Task: estimate the r2SCAN meta-GGA result for AmTaN3 in Pnma.
Answer: J_s 0.93 T and spin polarization at E_F 100 %